Al(CH3) adlayer on Al-terminated Ni2Al3(10-11) (surface cell area 1.21 nm²) was studied in r2SCAN+rVV10//rev-vdW-DF2 (remark: not checked against measurements), where its adlayer formation energy per adsorbate at 0.8/nm², with bulk Al, gaseous CH4 and gaseous H2 as reference states equals -0.01 eV, its adlayer formation energy per adsorbate at 4.1/nm², with bulk Al, gaseous CH4 and gaseous H2 as reference states equals 0.01 eV, its adlayer formation energy per adsorbate at 5.8/nm², with bulk Al, gaseous CH4 and gaseous H2 as reference states equals -0.05 eV, its adlayer formation energy per adsorbate at 8.3/nm², with bulk Al, gaseous CH4 and gaseous H2 as reference states equals 0.01 eV, its adlayer formation energy per adsorbate at 9.1/nm², with bulk Al, gaseous CH4 and gaseous H2 as reference states equals 0.18 eV and its adlayer formation energy per adsorbate at 9.9/nm², with bulk Al, gaseous CH4 and gaseous H2 as reference states equals 0.32 eV.